Simulation summary

compound	space group	system	theory	minimum direct CB1–CB2 splitting near the CBM (HSE06, up to 5 eV) [eV]
thallium gallium oxide TlGa3O6	Pna2_1	carriers: electrons	HSE06	1.95
Cd6OS5	P-4m2	-	HSE06	1.43